RbAgH2Cl4 in I222 was studied in r2SCAN+rVV10, where its mean electron effective mass equals 0.48 electron masses.
Within r2SCAN+rVV10, S in Cc is found to have a mean electron effective mass of 1.40 electron masses.
CeBr3F in Pmma was studied in r2SCAN+rVV10, where its mean electron effective mass equals 20.00 electron masses.
C4H17MnN3O10S in P-1 was studied in r2SCAN+U+rVV10, where its mean electron effective mass equals 30.00 electron masses.
Bi6CoO8(SO4)2 in C2 was studied in r2SCAN+U, where its mean electron effective mass equals 0.69 electron masses.
Ca3Al2Sb4 in C2/c was studied in r2SCAN+rVV10, where its mean electron effective mass equals 0.61 electron masses.
Within r2SCAN+rVV10, ZrP2Se6 in R3 is found to have a mean electron effective mass of 1.80 electron masses.
Within r2SCAN, Ga2O3 in R3m is found to have a mean electron effective mass of 0.25 electron masses. Measurements on Ga2O3 (β, C2/m) find an electron mass of 0.28 m_e.
C5H5Cl2N3 in Iba2 was studied in r2SCAN+rVV10, where its mean electron effective mass equals 3.60 electron masses.
Ca2Ag2IrO6 in C2/m was studied in r2SCAN, where its mean electron effective mass equals 9.60 electron masses.
Ba2LaSbO6 in C2/m was studied in r2SCAN, where its mean electron effective mass equals 0.67 electron masses.
Within r2SCAN, CsSiBO4 in Pna21 is found to have a mean electron effective mass of 0.50 electron masses.
Mn(C4H4N2)2(SeCN)2 in C2/m was studied in r2SCAN+rVV10, where its mean electron effective mass equals 4.00 electron masses.
Within r2SCAN, PrScTeO6 in P-31c is found to have a mean electron effective mass of 0.98 electron masses.
Within r2SCAN+rVV10, Au2SCl2 in P-1 is found to have a mean electron effective mass of 0.65 electron masses.
Within r2SCAN+rVV10, Cs3AuSe2 in R-3c is found to have a mean electron effective mass of 0.44 electron masses.
Within r2SCAN+rVV10, Cs2RbUS4 in P2/m is found to have a mean electron effective mass of 22.00 electron masses.
SiH in P-3m1 was studied in r2SCAN+rVV10, where its mean electron effective mass equals 0.31 electron masses.
FeF2 in C2/m was studied in r2SCAN+U, where its mean electron effective mass equals 0.54 electron masses.
Within r2SCAN, LuP5O14 in C2/c is found to have a mean electron effective mass of 0.54 electron masses.
Within r2SCAN+U, CrSnSbO6 in P-31c is found to have a mean electron effective mass of 0.33 electron masses.
Within r2SCAN, RbSbTeO6 in P312 is found to have a mean electron effective mass of 0.54 electron masses.
NaCrSnSe4 in Pm was studied in r2SCAN+rVV10, where its mean electron effective mass equals 0.53 electron masses.
Within r2SCAN+rVV10, Cs2HgI4 in P21/m is found to have a mean electron effective mass of 0.56 electron masses.